N on O's site in amorphous In-Ga-Zn oxide (In:Ga:Zn = 3:1:2), at an O site originally bonded to Ga at 1.88 Å, Zn at 1.98 Å, In at 2.11 Å, In at 2.27 Å; HSE06 (remark: a learned potential made the glass; not checked against measurements, and a related check on crystals missed; a single hole may be bound too weakly; one site in one model; may include the glass's own relaxation; a lower form of another sort isn't counted); effective correlation energy U: -1.01 eV